Computed values

TiN(001) in contact with tetragonal zirconia-structured HfO2(101) by r2SCAN+rVV10 -> interfacial separation 1.98 Å
Au(111) on Mg-ended KMgF3(001) (cubic perovskite structure) by r2SCAN+rVV10 -> interfacial separation 2.84 Å
Ir(111) in contact with baddeleyite-structured ZrO2(−111) by r2SCAN+rVV10 -> interfacial separation 1.91 Å
NiAl(110) in contact with baddeleyite-structured HfO2(111) by r2SCAN+rVV10 -> interfacial separation 1.71 Å